amorphous In-Ga-Zn oxide (In:Ga:Zn = 1:3:2), Ga atom (bonded to 4 O; 3.65 Å from the defect) at an O vacancy (charge 0; the missing O was bonded to 2 In and 2 Zn; nearest metals Zn at 1.4 Å, In at 1.8 Å, Zn at 2.3 Å, In at 3.1 Å and Zn at 3.2 Å)
functional: LAK on r2SCAN geometries
remark: such values missed their lab check; a learned potential made the glass
C_Q(⁷¹Ga): -11.4 MHz